{"compound": "Ca2Pd2Pb", "space_group": "#43", "method": "r²SCAN", "mean atomic volume [Å³/atom]": 23.7}
{"compound": "La2SnTe", "space_group": "#15", "method": "r²SCAN", "net spin moment [Bohr magnetons per atom]": 0.00}